Simulation summary

Crystal; Symmetry; Theory; Result
PbFCl-type SrClF; -; r2SCAN meta-GGA; valence-band separation Ev1 − Ev2 0.00 eV
LiVO2(TeO3); P2_12_12_1; r2SCAN meta-GGA; "NN V–O separation 1.64 Å; NN Te–O separation 1.86 Å; NN Li–O separation 1.94 Å"
GaRhS3; Pnma; r2SCAN meta-GGA; "Ga 4s PDOS per atom integrated over occupied states 1.0; DOS-weighted average of E − E_VBM over occupied Ga 4s states -7.55 eV; Ga 4p PDOS per atom integrated over occupied states 1.6; Rh 4d PDOS per atom integrated over occupied states 7.8; DOS-weighted average of E − E_VBM over occupied Rh 4d states -2.31 eV; S 3p PDOS per atom integrated over occupied states 4.5"
Mg3ZrPd4; P4/mmm; r2SCAN meta-GGA; "Vzz at the Zr nucleus -4.19 ×10²¹ V/m²; EFG asymmetry parameter η at the Zr site 0.00; magnitude of the Zr quadrupole coupling constant 17.8 MHz; highest nuclear quadrupole resonance frequency of zirconium 5.35 MHz"
BaAu2SbAs; P2_1/m; r²SCAN+rVV10; "ε″ (interband, 0.5 eV) 53; ε″ (interband, 0.75 eV) 42; ε″ (interband, 1 eV) 25; ε″ (interband, 1.25 eV) 16; ε″ (interband, 1.5 eV) 11; ε″ (interband, 2 eV) 11"
skutterudite LaOs4Sb12; -; r2SCAN meta-GGA; "La 5d PDOS per atom integrated over occupied states 2.0; occupied La 5d band center relative to the Fermi level -2.80 eV; La 4f PDOS per atom integrated over occupied states 0.3; occupied La 4f band center relative to the Fermi level -0.95 eV; Os 5d PDOS per atom integrated over occupied states 7.3; occupied Os 5d band center relative to the Fermi level -1.95 eV"
Mg3RhCu2In3; P-62m; r2SCAN meta-GGA; "mean net atomic charge of Mg from Bader analysis 1.55 e; mean net atomic charge of Rh from Bader analysis -2.22 e; mean net atomic charge of Cu from Bader analysis -0.71 e; mean net atomic charge of In from Bader analysis -0.34 e"
La2Mg16Sn; R3m; r2SCAN meta-GGA; "Sn 5p PDOS per atom integrated over occupied states 4.0; occupied Sn 5p band center relative to the Fermi level -2.63 eV"